First-principles data

DD-r²SCAN predicts that F on O's site next to Ti on Hf's site in monoclinic HfO2 (P21/c) (in its lowest form at each charge) (remark: its two charges lie on unlike sites or axes; not checked against measurements) has a transition level ε(+/0) measured from the VBM of 3.63 eV, a pressure coefficient of the (+1/0) transition level relative to the valence band maximum of 26 meV/GPa and a pressure coefficient of E_C − ε(+1/0) of -18 meV/GPa. HISS predicts that N_O in InGaZnO4 (indium gallium zinc oxide) (P2/m, monoclinic) (ordered cation arrangement, at the O site with 3 In and 1 Zn nearest neighbours, mean distance 2.12 Å, net magnetization 1 μB in charge state +4 and 2 μB in charge state +3, metastable structure in charge state +3) (remark: it has rearranged away from the named sites; one charge is never the lowest (negative U); an unsure charge correction; this method missed its lab check) has a transition level ε(4+/3+) measured from the VBM of 3.14 eV and a transition level ε(4+/3+) measured down from the CBM of 0.90 eV. HSE06 predicts that As on Si's site next to Se on Si's site in diamond cubic Si (Fd-3m) (net spin 0 μB at charge +1 and 1 μB at charge 0) has a transition level ε(+/0) measured from the VBM of 1.00 eV and a donor ionization energy (+/0) of 0.14 eV. DD-r²SCAN predicts that Ta_i in beta-trisilicon tetranitride (most stable configuration of each charge state) (remark: not checked against measurements) has a transition level ε(+/0) measured from the VBM of 4.42 eV, a pressure coefficient of the (+1/0) transition level relative to the valence band maximum of 0 meV/GPa and a pressure coefficient of E_C − ε(+1/0) of 14 meV/GPa. DD-RSH-CAM gives Pd_i in C-type yttrium sesquioxide (remark: a lower state may be missing; less sure for a partly filled d or f shell; the host's gap may be too wide; this method missed its lab check) a transition level ε(2+/+) measured from the VBM of 3.06 eV, a transition level ε(2+/+) measured down from the CBM of 4.02 eV, a transition level ε(+/0) measured from the VBM of 4.14 eV, a donor ionization energy (+/0) of 2.94 eV, a transition level ε(0/2-) measured from the VBM of 5.99 eV and a transition level ε(0/2-) measured down from the CBM of 1.10 eV. r2SCAN gives Hg_Ga in beta-gallium sesquioxide (most stable configuration of each charge state) (remark: not checked against measurements) an acceptor ionization energy (0/-) of 1.02 eV, a pressure coefficient of the (0/-1) transition level relative to the valence band maximum of 16 meV/GPa and a pressure coefficient of E_C − ε(0/-1) of 29 meV/GPa. r2SCAN predicts that an added Cu atom in a-Ge2As3Se5 (cell average, taking the minimum-energy configuration from each cell) (remark: not checked against measurements; a learned potential made the glass; the guest binds to a flaw of the glass in some cells; charge or spin leaves the guest in some cells; inside a band) has a transition level ε(2+/+) measured from the VBM of -0.27 eV. Experiment gives Ge (Fd-3m) a defect level below the conduction band of 280 meV (for S, substitutional double donor, neutral state D0 (0/+)). r²SCAN with HSE06 band edges gives S_Ge in alpha-germanium (remark: an unsure finite-size correction; spin-orbit coupling matters here, and is left out; a charge may not be stable; this method missed its lab check) a transition level ε(2+/+) measured from the VBM of 0.08 eV and a transition level ε(2+/+) measured down from the CBM of 0.68 eV. HSE06 gives As_N in ordered Sc0.125Al0.875N (Cm, monoclinic) (alloy with ordered site occupancy, 2a crystallographic site with 4 adjacent aluminum atoms, 1.94 Å away on average) (remark: the host's gap may be too narrow) a transition level ε(2+/+) measured from the VBM of 0.61 eV, a transition level ε(2+/+) measured down from the CBM of 4.76 eV, a transition level ε(+/0) measured from the VBM of 1.35 eV and a donor ionization energy (+/0) of 4.03 eV. DD-RSH-CAM predicts that zinc at the boron position in Al7BN8 (Cm, #8) (an ordered alloy) (remark: a lower state may be missing; this method missed its lab check) has a transition level ε(+/0) measured from the VBM of 0.40 eV, a donor ionization energy (+/0) of 5.52 eV, an acceptor ionization energy (0/-) of 1.12 eV and a transition level ε(0/-) measured down from the CBM of 4.80 eV. HSE06 gives Au on Hf's site in HfZrO4 (P-1) (an ordered alloy) (remark: spin-orbit coupling matters here, and is left out; less sure for a partly filled d or f shell; a charge may not be stable; the host's gap may be too narrow) a transition level ε(-/2-) measured from the VBM of 3.34 eV, a transition level ε(-/2-) measured down from the CBM of 2.11 eV, a transition level ε(2-/3-) measured from the VBM of 3.49 eV and a transition level ε(2-/3-) measured down from the CBM of 1.96 eV. r²SCAN with HSE06 band edges gives W_Al in sapphire (aluminum(III) oxide) (remark: spin-orbit coupling matters here, and is left out; less sure for a partly filled d or f shell; the host's gap may be too narrow) a transition level ε(2+/+) measured from the VBM of 3.21 eV, a transition level ε(2+/+) measured down from the CBM of 4.89 eV, a transition level ε(+/0) measured from the VBM of 4.35 eV, a donor ionization energy (+/0) of 3.76 eV, an acceptor ionization energy (0/-) of 7.19 eV and a transition level ε(0/-) measured down from the CBM of 0.92 eV. When ZnO (P63mc) is measured, the defect level above the valence band is 450 meV, or 0.45 eV (for Au, acceptor, on Zn site) and the defect level above the valence band is 450 meV (for Au, acceptor, approximate). DD-RSH-CAM gives Au_Zn in zincite (zinc monoxide) (remark: spin-orbit coupling matters here, and is left out; less sure for a partly filled d or f shell; the host's gap may be too wide; this method missed its lab check) a transition level ε(3+/+) measured from the VBM of 0.58 eV, a transition level ε(3+/+) measured down from the CBM of 3.36 eV, a transition level ε(+/0) measured from the VBM of 1.52 eV, a donor ionization energy (+/0) of 2.43 eV, an acceptor ionization energy (0/-) of 2.50 eV and a transition level ε(0/-) measured down from the CBM of 1.44 eV. G0W0 from r²SCAN + r²SCAN relaxation energies gives Cl_i in 4H-carborundum (remark: a lower state may be missing; a charge may not be stable; the host's gap may be too narrow; not converged with the cell's size; not checked against measurements) an acceptor ionization energy (0/-) of 3.06 eV. DD-RSH-CAM predicts that Re on Zr's site in ZrO2 (P42/nmc) (remark: spin-orbit coupling matters here, and is left out; less sure for a partly filled d or f shell) has an acceptor ionization energy (0/-) of 4.97 eV and a transition level ε(0/-) measured down from the CBM of 1.69 eV. HSE06 predicts that As_i in zinc-blende aluminum monophosphide (F-43m, cubic) (remark: a lower state may be missing; a charge may not be stable; this method missed its lab check) has a transition level ε(+/0) measured from the VBM of 1.33 eV, a donor ionization energy (+/0) of 0.95 eV, an acceptor ionization energy (0/-) of 1.41 eV and a transition level ε(0/-) measured down from the CBM of 0.87 eV.